DFT results

Crystal & Space group & System & Theory & Remark & Substitution energy E_sub [eV] \\
\hline
monoclinic Bi2La4AsN2 & C2/m & Sb_Bi, site fraction 1/6 & rev-vdW-DF2 & doubtful: it includes the strain energy of another functional's geometry & -0.17 \\
SrLa2Sn2 & P4/mbm & Pb substituting for Sn, 1 in 12 & MACE-MPA-0 (machine-learned potential) & - & 0.35 \\